Computed values

- α-cristobalite SiO2(101) slab bearing 4.9 single silanols (≡Si-OH) per square nanometer of surface, band of the O-H stretch of weakly hydrogen-bonded OH bonded to Si (the lower in wavenumber of 2 such; one mode per cell) at the reacting site after the step O-H* + MoCl5 → O-MoCl4* + HCl, slab model with a cell area of 1.6 nm²: r2SCAN+rVV10 (remark: such values missed their lab check in r2SCAN+rVV10; the product may have lower forms) harmonic frequency ω 3672 1/cm, ω_harm (D in place of H) 2675 1/cm